Ga6PSb2As3 in P1 | HSE06 | alloy formation enthalpy from the C2 parent compounds Ga6PAs5 and Ga6PSb5: 15.98 meV per atom
TiAu2Zn2 in Cmcm, (001) surface, 4.3 Å film | PET-MAD-S 1.6 (machine-learned potential) | surface energy per unit area: 1.12 J m-2
CaZnGe in P-6m2 | PBEsol | near-Fermi-level density of states (DOS, window half-width ≈ 0.4 eV): 0.299 states/eV per atom
MgSnCoF6 (11-20) in P312, 10.6 Å thin film | r2SCAN | ionization energy: 5.63 eV